Simulation summary

compound	space group	case	theory	result
Cd3Hg2Te5	Cm, No. 8	As substitutional on Te (As_{Te}) (next to 4 Cd), 1 out of 15	DFT (r2SCAN)	unit-cell edge length a 7.977 Å; cell length b 23.07 Å; c lattice constant 4.607 Å; average distance from the impurity site to the 4 nearest atoms 2.589 Å; ΔV_atom/V_atom -1.759 %
Mg4Pt2Ag	R-3m, No. 166	-	DFT (r2SCAN)	unit-cell edge length a 4.510 Å; c lattice constant 21.45 Å